- LaY3Au2 (space group Pmc21): r2SCAN La-site V_zz -4.93 ×10²¹ V/m², EFG asymmetry parameter η at the La site 0.89, size of the La NMR quadrupolar coupling C_Q 24.5 MHz, frequency of the uppermost La NQR line 4.81 MHz
- As4 La3 Sr1 (space group No. 13): r²SCAN+rVV10 Sr-site V_zz 0.65 ×10²¹ V/m², EFG asymmetry parameter η at the Sr site 0.09, size of the Sr NMR quadrupolar coupling C_Q 4.78 MHz, frequency of the uppermost Sr NQR line 0.796 MHz
- Fe1 Ge1 La2 O6 (space group No. 2): r²SCAN+U La-site V_zz 9.63 ×10²¹ V/m², EFG asymmetry parameter η at the La site 0.76, size of the La NMR quadrupolar coupling C_Q 48.0 MHz, frequency of the uppermost La NQR line 9.65 MHz, Fe-site V_zz 15.7 ×10²¹ V/m², EFG asymmetry parameter η at the Fe site 0.32
- In4 La1 Mg1 Pd2 (space group No. 38): r2SCAN La-site V_zz 8.05 ×10²¹ V/m², EFG asymmetry parameter η at the La site 0.19, size of the La NMR quadrupolar coupling C_Q 40.1 MHz, frequency of the uppermost La NQR line 8.57 MHz, Mg-site V_zz -1.27 ×10²¹ V/m², EFG asymmetry parameter η at the Mg site 0.64
- Al3 Cu2 Pd1 Sc3 (space group No. 189): r2SCAN Al-site V_zz 0.66 ×10²¹ V/m², EFG asymmetry parameter η at the Al site 0.56, size of the Al NMR quadrupolar coupling C_Q 2.33 MHz, frequency of the uppermost Al NQR line 0.663 MHz
- Sr2AuZn4Si3 (space group P-4m2): r2SCAN Sr-site V_zz -2.44 ×10²¹ V/m², EFG asymmetry parameter η at the Sr site 0.70, size of the Sr NMR quadrupolar coupling C_Q 18.0 MHz, frequency of the uppermost Sr NQR line 2.87 MHz
- Al1 V6 W1 (space group No. 38): r2SCAN W-site V_zz -8.66 ×10²¹ V/m², EFG asymmetry parameter η at the W site 0.44, Al-site V_zz -0.64 ×10²¹ V/m², EFG asymmetry parameter η at the Al site 0.47, size of the Al NMR quadrupolar coupling C_Q 2.26 MHz, frequency of the uppermost Al NQR line 0.652 MHz
- Cd1 Na2 O2 (space group No. 14): r2SCAN Cd-site V_zz -15.8 ×10²¹ V/m², EFG asymmetry parameter η at the Cd site 0.76
- C24H32Br6N4Pb (space group No. 2): r²SCAN+rVV10 Pb-site V_zz 13.2 ×10²¹ V/m², EFG asymmetry parameter η at the Pb site 0.23
- Cu2 Ge1 Zr1 (space group No. 63): r2SCAN Cu-site V_zz 1.32 ×10²¹ V/m², EFG asymmetry parameter η at the Cu site 0.96, size of the Cu NMR quadrupolar coupling C_Q 7.01 MHz, frequency of the uppermost Cu NQR line 4.01 MHz, Zr-site V_zz 2.64 ×10²¹ V/m², EFG asymmetry parameter η at the Zr site 0.75
- CH6N8O5 (space group No. 11): r²SCAN+rVV10 C-site V_zz 2.14 ×10²¹ V/m², EFG asymmetry parameter η at the C site 0.98
- Eu1 Hf1 Rh2 (space group No. 123): r2SCAN Eu-site V_zz -18.0 ×10²¹ V/m², EFG asymmetry parameter η at the Eu site 0.00, size of the Eu NMR quadrupolar coupling C_Q 392 MHz, frequency of the uppermost Eu NQR line 118 MHz, Hf-site V_zz 1.49 ×10²¹ V/m², EFG asymmetry parameter η at the Hf site 0.00
- B4 Ca2 Ir5 (space group No. 69): r2SCAN Ca-site V_zz 2.67 ×10²¹ V/m², EFG asymmetry parameter η at the Ca site 0.99, size of the Ca NMR quadrupolar coupling C_Q 2.64 MHz, frequency of the uppermost Ca NQR line 0.506 MHz, B-site V_zz 0.95 ×10²¹ V/m², EFG asymmetry parameter η at the B site 0.75
- Cr1 Mg1 O7 P2 (space group No. 2): r²SCAN+U Mg-site V_zz 1.92 ×10²¹ V/m², EFG asymmetry parameter η at the Mg site 0.35, size of the Mg NMR quadrupolar coupling C_Q 9.24 MHz, frequency of the uppermost Mg NQR line 2.71 MHz, Cr-site V_zz 1.21 ×10²¹ V/m², EFG asymmetry parameter η at the Cr site 0.31
- Sr2Ca(BO3)2 (space group C2/m): r2SCAN Sr-site V_zz 3.76 ×10²¹ V/m², EFG asymmetry parameter η at the Sr site 0.02, size of the Sr NMR quadrupolar coupling C_Q 27.7 MHz, frequency of the uppermost Sr NQR line 4.62 MHz, Ca-site V_zz -2.75 ×10²¹ V/m², EFG asymmetry parameter η at the Ca site 0.29
- F6 Li2 Mn2 O1 (space group No. 2): r²SCAN+U O-site V_zz -4.55 ×10²¹ V/m², EFG asymmetry parameter η at the O site 0.60, size of the O NMR quadrupolar coupling C_Q 2.82 MHz, frequency of the uppermost O NQR line 0.797 MHz